First-principles data

Compound  Method  Remark  Result
GaTe/phosphorene van der Waals heterostructure  r2SCAN+rVV10 with HSE06 band edges  this method failed a lab check: barrier for holes  valence-band edge of phosphorene above that of GaTe 0.315 eV
Bi2Se3/HfSeS van der Waals heterostructure  r2SCAN+rVV10 with HSE06 band edges  this method failed a lab check: barrier for holes  valence-band edge of HfSeS above that of Bi2Se3 0.198 eV
WTe2/WSTe van der Waals heterostructure  r2SCAN+rVV10 with HSE06 band edges  this method failed a lab check: barrier for holes  valence-band edge of WSTe above that of WTe2 0.0747 eV
GaS/Bi2Te2S van der Waals heterostructure  r2SCAN+rVV10 with HSE06 band edges  this method failed a lab check: barrier for holes  valence-band edge of Bi2Te2S above that of GaS 1.17 eV